DFT (PBE) predicts that AlGaInScS₆ in R3 (biaxially strained by -0.5% in the (112̄0) plane) has a unit-cell parameter c of 17.03 Å, a ρ_calc of 3.731 g/cm^3, an average nearest-neighbor distance of 2.463 Å, a shortest Ga–neighbor distance in the first coordination shell of 2.445 Å, a maximum first-shell Ga–neighbour separation r_max of 2.570 Å and a perpendicular strain ε_⊥ along the (112̄0) normal of 0.478 %.